Simulation summary

| Crystal | Symmetry | System | experiment | Functional | Remark | Result |
|---|---|---|---|---|---|---|
| PdAg4Zn5 | P4/mmm | (101) surface, 6.0 Å film | - | DFT-PBEsol | - | density of states within about 0.2 eV of the Fermi level 0.398 states/eV per atom |
| TaPd2Zn | P4/mmm | (110) surface, 4.0 Å film | - | DFT-HSE06 | - | theoretical band gap 0.00 eV |
| zinc(II) sulfide | #8 | substitutional germanium on the sulfur site (Ge_S) (site 4 of 5), substituted fraction x = 1/20 | undoped ZnS (phase not stated): band gap = 3.54 eV (bulk) | DD-RSH-CAM | doubtful | theoretical widest gap near the Fermi level 1.217 eV; net spin moment of the cell 0.500 μB; largest spin moment on one atom 0.162 μB |
| thallium(I) molybdate | #5 | substitutional vanadium on the molybdenum site, substituted fraction x = 1/4 | - | SCAN+rVV10 | - | theoretical widest gap near the Fermi level 2.358 eV; theoretical gap between filled and empty levels 0.365 eV |
| BeZnTe2 | Pmc21 | neutral Zn-on-Te antisite (site 1 of 2), 32-atom cell | - | r²SCAN+rVV10 | doubtful: the result may have an error that comes from the set-up or the analysis | largest spin moment on one atom 0.207 μB |
| MgY2HfO6 | P21/c | (010) surface, 8.5 Å film | - | r²SCAN+D3(BJ) | - | surface energy 1.76 J/m2 |
| VPt4Pd2 | #12 | neutral vanadium-on-palladium antisite defect, pure-element reservoirs, 28-atom supercell | - | DFT-r2SCAN | - | defect formation energy -1.00 eV |
| D03-ordered triiron aluminide | - | substitutional platinum on the iron site (Pt_Fe) (next to 4 Al and 4 Fe), Pt doping level: 16.7% | - | rVV10 | - | density of states within about 0.4 eV of the Fermi level 0.753 states/eV per atom; spin polarisation near the Fermi level -24.88 %; net spin moment of the cell 10.57 μB; largest spin moment on one atom 2.574 μB |